Computed values

## bilayer of GaSe-type GaInS2 (S-In-Ga-S from the bottom) on SnS2 in AbC AccA stacking, site order bottom to top, uppercase = anion, coherently strained layers
DFT (LDA) results
remark: not checked against measurements
VBM energy with the top-side vacuum level set to zero: -6.152 eV
conduction band edge with respect to the vacuum level above the slab: -4.993 eV

## O migration at Ti(0001) (toward the bulk), 1.9 O nm⁻², initial state: lowest-energy site ≤ 2.15 Å deep, final state: lowest-energy site 2.15–4.3 Å deep
rev-vdW-DF2 + harmonic transition-state theory results
remark: this method missed its lab check; magnetic, but relaxed without spin; a lower route may have been missed
lg(k/s⁻¹) at 200 °C: -2.4
lg(k/s⁻¹) at 300 °C: 0.4
lg(k/s⁻¹) at 400 °C: 2.3

## As on Ga's site with added H near the interface of Al2O3 on As-terminated In0.5Ga0.5As(001), 5.5 Å inside the In0.5Ga0.5As from interface 1, where its top As-terminated (001) surface meets Al2O3
DFT-HSE06 results
remark: one site in one model; this method missed its lab check
A_iso(75As) of the atom with the highest spin population, q = 0: 283.6 MHz

## HF attack on a SiF3-N(CH3)SiH3 cluster representing SiCN with Si–N bond rupture in aqueous medium, extra explicit waters: 3, etchant: 1 M, mechanism: associative
r2SCAN-D4/SMD//B3LYP-D4 results
remark: this method missed its lab check
G(TS4) − G(separated reactants) for Si–N cleavage with H transfer at 25 °C: -13.3 kJ/mol
G(product complex) − G(separated reactants) at 25 °C: -79.4 kJ/mol

## α-cristobalite SiO2(101) with 4.9 single silanols per nm², band of the antisymmetric In-C stretch of CH3 bonded to In (one mode per cell) at the reacting site after the step Hf-O-H* + InMe3 → Hf-O-InMe2* + CH4 (earlier: HfCl4 binds at O-H and loses Cl as HCl, then H2O replaces the grafted group's Cl with OH, releasing HCl (three times)), 1.6 nm² cell
rev-vdW-DF2 results
remark: not checked against measurements; the product may have lower forms
I_IR per cell (E ⊥ surface): 6.9 km/mol

## a-In–Ga–Zn–O with cation ratio In:Ga:Zn = 5:1:3, O atom (bonded to 2 In and 1 Ga; 3.18 Å from the defect) at an O vacancy with one H 2.5 Å away (charge -1; as H on metal; the missing O was bonded to 3 In and 1 Zn; the metals nearest to the vacant site are In at 1.6 Å, In at 1.8 Å, Zn at 2.7 Å, In at 2.7 Å and In at 3.3 Å)
DFT-r2SCAN results
remark: such values missed their lab check; a learned potential made the glass; metals trap two of the electrons, and in HSE06 such forms are almost never as stable as charge +1
nuclear quadrupole coupling constant C_Q of ¹⁷O: 3.58 MHz
η (EFG): 0.80

## wurtzite aluminum nitride, carbon at the nitrogen position complexed with carbon at the nitrogen position, charge -1, spin 1/2, about Cs symmetry, nucleus: C with 4 Al at 1.91 to 1.96 Å, part of the defect, 2.99 Å from the atom with the most spin
r2SCAN on HSE06 geometries results
remark: in a test radical the isotropic part was over 25% off the all-electron value
¹³C Fermi contact term a: 64.1 MHz
¹³C anisotropic hyperfine parameter b (A∥ = a + 2b): 34.5 MHz

## amorphous Ga-Zn-O with Ga:Zn = 1:1, O atom (bonded to 1 Ga and 3 Zn at 1.89 to 2.10 Å), pristine, quenched model 6
LAK on r2SCAN geometries results
remark: such values missed their lab check; a learned potential made the glass; the sign means little, as η is near 1
nuclear quadrupole coupling constant C_Q of ¹⁷O: -3.29 MHz

## amorphous In-Ga-O with In:Ga = 3:1, defect-free
LAK on r2SCAN geometries results
remark: such values missed their lab check, which had only other elements; a learned potential made the glass
mean absolute ¹¹⁵In quadrupolar coupling constant C_Q averaged over 8 quenched samples: 202 MHz
site-averaged absolute QCC (C_Q) of In-115, minimum among 8 quenched structures: 190 MHz
average magnitude of the ¹¹⁵In quadrupole coupling constant C_Q, highest of 8 melt-quenched structures: 217 MHz
1σ scatter of the mean quadrupole coupling constant magnitude C_Q of ¹¹⁵In over 8 quenched samples: 11 MHz

## corundum (alumina), zirconium at the aluminum position complexed with interstitial hydrogen, charge +1, spin 1/2, about C1 symmetry, nucleus: O with 3 Al at 1.85 to 1.98 Å, 1 Zr at 2.01 Å and 1 H at 2.07 Å, 2.07 Å from the atom with the most spin, mean of 2 alike
PBEsol on HSE06 geometries results
remark: this charge is never the stable one
isotropic part of the ¹⁷O hyperfine tensor: -3.86 MHz
¹⁷O dipolar hyperfine coupling T (A∥ = a_iso + 2T): -7.34 MHz
¹⁷O quadrupole coupling constant: 2.29 MHz
∫(ρ↑ − ρ↓) dV over the atom's Voronoi cell: 0.041 electrons

## pristine (111) facet of Ni, ordered monolayer of the carboxylic acid C13H23F3O2 (R-COOH → RCOO* + ½ H2, R = 12,12,12-trifluorododecyl), 4.81 molecules/nm², 1 per cell
optB88-vdW on rev-vdW-DF2 geometries results
remark: not checked against measurements; noisy by about 0.05 eV
work function of the bare surface: 5.39 eV

## Si/Ti co-doped orthorhombic Pbcn HfO2 with 3.12% Si and 3.12% Ti on the cation sites, cell and ions relaxed to zero stress, single Hf30SiTiO64 SQS cell
DFT (LDA) results
remark: not checked against measurements
relative energy (polar Pca2_1 phase = 0): 83.1 meV per formula unit

## reaction Ti(N(CH3)2)4* → Ti(CH3NCH2)(N(CH3)2)3* + H* on Si-terminated C54-TiSi2(111) precovered with 8.8 Si per nm², 1.82 nm² of surface per periodic cell
RPBE//rev-vdW-DF2 results
remark: the search may have missed a lower arrangement of the layer; the clean surface was searched harder than the layer; it binds differently on the clean surface
transition-state energy relative to that on the clean surface, both referenced to the gas phase: -0.36 eV

## HfZrO4 (HZO) in #7, silicon at the hafnium position complexed with an oxygen interstitial, polar orthorhombic phase, Hf and Zr in alternate (001) planes, charge -1, spin 1/2, about C1 symmetry, nucleus: O with 1 O at 1.98 Å, 1 Hf at 2.04 Å and 2 Zr at 2.16 to 2.20 Å, 1.98 Å from the atom with the most spin
r2SCAN on HSE06 geometries results
remark: this charge is never the stable one
¹⁷O quadrupole coupling constant: -6.15 MHz
∫(ρ↑ − ρ↓) dV over the atom's Voronoi cell: 0.449 electrons

## a-In–Ga–Zn–O with cation ratio In:Ga:Zn = 10:1:1, In atom (bonded to 6 O; 2.67 Å from the defect) at interstitial H (charge -1; as a hydroxyl; nearest metals In at 2.7 Å, In at 2.8 Å, Zn at 2.9 Å, In at 3.2 Å and In at 3.3 Å)
DFT-r2SCAN results
remark: such values missed their lab check, which had only other elements; a learned potential made the glass; it may ionize in a larger cell; metals trap two of the electrons, and in HSE06 such forms are almost never as stable as charge +1
¹¹⁵In nuclear quadrupole coupling constant (C_Q): 183 MHz
η (EFG): 0.66

## amorphous InGaZnO4 of low density (4.75 g/cm³), O atom (neighbours In at 2.07 Å (which has 5 O), In at 2.12 Å (5 O), In at 2.16 Å (5 O)), defect-free, quenched sample 8, 1 eV broadening, energy scale calibrated to ZnO's measured peak
LAK with a full core hole on r2SCAN geometries results
remark: not checked against measurements; a learned potential made the glass
O K-edge σ_abs at peak 1 of 2: 0.90 Mb
O K-edge XANES peak height (absolute cross section, 2nd of 2 peaks): 0.73 Mb